DFT results

- amorphous SiO2 with 4.1 OH per nm², reaction [C2H3O2]* + MoO2Br2 → Br* + [C2H3O2]MoO2Br at a full inhibitor layer of acetic acid (bound by AcOH + OH* → C2H3O2* + H2O; 3.4 per nm²), less one molecule per cell,, 1.45 nm² cell, gas at 10 Pa: transition-state theory on r²SCAN+rVV10 (remark: not checked against measurements; one patch of a glass that a learned potential made; the slab has a lower form; with estimated vibrations) log10(net TOF / s⁻¹) at 250 °C, without competing reactions -11.0, log10(net TOF / s⁻¹) at 400 °C, without competing reactions -8.7, log10(net TOF / s⁻¹) at 550 °C, without competing reactions -7.2
- NH2/NH-terminated amorphous Si3N4 (4.3 NH2/nm², 4.3 NH/nm²), reaction [C2H3O2]* + HfCp(NMe2)3 → NMe2* + [C2H3O2]Hf(C5H5)(NMe2)2 (HfCp(NMe2)3 = (cyclopentadienyl)tris(dimethylamido)hafnium) at a full inhibitor layer of acetic acid (bound by AcOH + NH2* → C2H3O2* + NH3; 4.3 per nm²), 1.16 nm² slab cell, gas phase at 10 Pa: transition-state theory on optB88-vdW//r²SCAN+rVV10 (remark: not checked against measurements; a higher saddle may lie on the way; its edge-sharing tetrahedra may be unusually reactive; one patch of a glass that a learned potential made; the slab has a lower form; with estimated vibrations) log10(net TOF / s⁻¹) at 150 °C, without competing reactions -32.5, log10(net TOF / s⁻¹) at 250 °C, without competing reactions -27.1, log10(net TOF / s⁻¹) at 350 °C, without competing reactions -23.4
- amorphous Al2O3 film surface with an areal OH density of 7.2/nm², reaction Mo(CO)6 → Mo(CO)5* + CO at a full inhibitor layer of ethanethiol (bound by EtSH + OH* → C2H5S* + H2O; 4.5 per nm²), 1.11 nm² slab cell, gas phase at 10 Pa: transition-state theory on HSE06-D3(BJ)//r²SCAN+rVV10 (remark: not checked against measurements; from a constrained structure, not a true saddle; one patch of a glass that a learned potential made; the slab has a lower form; with estimated vibrations) log10(net TOF / s⁻¹) at 150 °C, without competing reactions -27.9, log10(net TOF / s⁻¹) at 250 °C, without competing reactions -22.5, log10(net TOF / s⁻¹) at 350 °C, without competing reactions -18.8
- clean (0001) surface of ruthenium, reaction [C6H5N]H* + AlEt3 → [C6H5N]AlEt2* + C2H6 (AlEt3 = triethylaluminium) at a full inhibitor layer of aniline (bound by aniline → C6H6N* + ½ H2; 1.9 per nm²), 1.57 nm² slab cell, gas phase at 10 Pa: transition-state theory on rev-vdW-DF2//r²SCAN+rVV10 (remark: not checked against measurements; a higher saddle may lie on the way; with estimated vibrations) log10(net TOF / s⁻¹) at 150 °C, without competing reactions 0.6, log10(net TOF / s⁻¹) at 250 °C, without competing reactions 2.7, log10(net TOF / s⁻¹) at 350 °C, without competing reactions 2.3
- amorphous HfO2 film surface with an areal OH density of 6.7/nm², reaction C4H10O3P* + H* → BuPO3H2 at a full inhibitor layer of butylphosphonic acid (bound by BuPO3H2 + OH* → PC4H10O3* + H2O; 3.3 per nm²), surface cell area 1.19 nm²: transition-state theory on r²SCAN+rVV10 (remark: this method missed its lab check on layers' densities and losses; an unconfirmed saddle; one patch of a glass that a learned potential made; other bonds change too; the loss may only thin the layer; with estimated vibrations) log10(net TOF / s⁻¹) at 150 °C, without competing reactions -25.6, log10(net TOF / s⁻¹) at 250 °C, without competing reactions -16.7, log10(net TOF / s⁻¹) at 350 °C, without competing reactions -10.6, log10(net TOF / s⁻¹) at 450 °C, without competing reactions -6.2
- clean TiN(100), reaction C5H4N* + H2 → pyridine + H* at a full inhibitor layer of pyridine (bound by pyridine → C5H4N* + ½ H2; 4.5 per nm²), 1.78 nm² slab cell, gas phase at 10 Pa: transition-state theory on rev-vdW-DF2//r²SCAN+rVV10 (remark: r2SCAN+rVV10 missed its lab check on layers' densities and losses) log10(net TOF / s⁻¹) at 150 °C, without competing reactions -3.5, log10(net TOF / s⁻¹) at 250 °C, without competing reactions -2.3, log10(net TOF / s⁻¹) at 350 °C, without competing reactions -1.6, log10(net TOF / s⁻¹) at 450 °C, without competing reactions -1.0
- clean (110) surface of tungsten, reaction C5H7O2* + H2 → Hacac + H* at a full inhibitor layer of acetylacetone (enol) (bound by Hacac → C5H7O2* + ½ H2; 2.7 per nm²), 1.48 nm² slab cell, gas phase at 10 Pa: transition-state theory on rev-vdW-DF2//r²SCAN+rVV10 (remark: r2SCAN+rVV10 missed its lab check on layers' densities and losses; the loss may only thin the layer) log10(net TOF / s⁻¹) at 150 °C, without competing reactions -17.8, log10(net TOF / s⁻¹) at 250 °C, without competing reactions -11.0, log10(net TOF / s⁻¹) at 350 °C, without competing reactions -7.6, log10(net TOF / s⁻¹) at 450 °C, without competing reactions -5.3
- clean (111) surface of copper, reaction HfCl4 → HfCl3* + Cl* at a full inhibitor layer of 3-hexyne (bound by hexyne → C6H9* + ½ H2; 2.7 per nm²), 1.48 nm² slab cell, gas phase at 10 Pa: transition-state theory on optB88-vdW//r²SCAN+rVV10 (remark: not checked against measurements; the inhibitors move aside, over an unknown barrier; the product can fall back, so it assumes a further step that takes 1 s; with estimated vibrations) log10(net TOF / s⁻¹) at 150 °C, without competing reactions -6.8, log10(net TOF / s⁻¹) at 250 °C, without competing reactions -7.8, log10(net TOF / s⁻¹) at 350 °C, without competing reactions -8.5
- clean (110) surface of molybdenum, reaction C4H10O3P* → C4H9* + HO3P* at a full inhibitor layer of butylphosphonic acid (bound by BuPO3H2 → PC4H10O3* + ½ H2; 5.9 per nm²), surface cell area 1.54 nm²: transition-state theory on rev-vdW-DF2//r²SCAN+rVV10 (remark: r2SCAN+rVV10 missed its lab check on layers' densities and losses; a lower path may exist; a structure isn't fully relaxed; faster ways of decomposing weren't searched; other bonds change too; the product can fall back, so it assumes a further step that takes 1 s; the products may lie far above their lowest places; with estimated vibrations) log10(net TOF / s⁻¹) at 150 °C, without competing reactions -59.2, log10(net TOF / s⁻¹) at 250 °C, without competing reactions -47.9, log10(net TOF / s⁻¹) at 350 °C, without competing reactions -40.2, log10(net TOF / s⁻¹) at 450 °C, without competing reactions -34.7
- amorphous Ta2O5 film surface with an areal OH density of 4.7/nm², reaction O-H* + Mo(PhEt)2 → O-Mo(PhEt)(PhEt·H)* (Mo(PhEt)2 = bis(ethylbenzene)molybdenum), 1.27 nm² slab cell, gas phase at 10 Pa: transition-state theory on rev-vdW-DF2//r²SCAN+rVV10 (remark: this method missed its lab check on sticking probabilities; a lower path may exist; crowded by its periodic images; one patch of a glass that a learned potential made; the path runs on past a lower product; the product can fall back, so it assumes a further step that takes 1 s; the slab has a lower form) log10(net TOF / s⁻¹) at 150 °C, without competing reactions -8.9, log10(net TOF / s⁻¹) at 250 °C, without competing reactions -10.1, log10(net TOF / s⁻¹) at 350 °C, without competing reactions -10.9, log10(net TOF / s⁻¹) at 450 °C, without competing reactions -11.5
- amorphous TiO2 film surface with an areal OH density of 4.1/nm², reaction Ru(tmm)(CO)3 → Ru(tmm)(CO)2* + CO (Ru(tmm)(CO)3 = tricarbonyl(trimethylenemethane)ruthenium) at a full inhibitor layer of trimethoxy(propyl)silane (bound by Si(nPr)(OMe)3 + H* → SiC5H13O2* + CH4O; 2.0 per nm²), less one molecule per cell,, 1.46 nm² slab cell, gas phase at 10 Pa: transition-state theory on HSE06-D3(BJ)//r²SCAN+rVV10 (remark: not checked against measurements; an unconfirmed saddle; one patch of a glass that a learned potential made; with estimated vibrations) log10(net TOF / s⁻¹) at 150 °C, without competing reactions -15.5, log10(net TOF / s⁻¹) at 250 °C, without competing reactions -12.8, log10(net TOF / s⁻¹) at 350 °C, without competing reactions -10.8
- Si(100)-(2×1), with one H on each dimer atom, reaction Si-H* + Mo(PhEt)2 → Si-Mo(PhEt)(PhEt·H)* (Mo(PhEt)2 = bis(ethylbenzene)molybdenum), 1.18 nm² cell, gas at 10 Pa: transition-state theory on r²SCAN+rVV10 (remark: this method missed its lab check on sticking probabilities; a lower path may exist; a structure isn't fully relaxed; an electron probably moves on adsorption; crowded by its periodic images; the product can fall back, so it assumes a further step that takes 1 s; the saddle may be that of another motion) log10(net TOF / s⁻¹) at 150 °C, without competing reactions -17.9, log10(net TOF / s⁻¹) at 250 °C, without competing reactions -17.4, log10(net TOF / s⁻¹) at 350 °C, without competing reactions -17.0, log10(net TOF / s⁻¹) at 450 °C, without competing reactions -16.7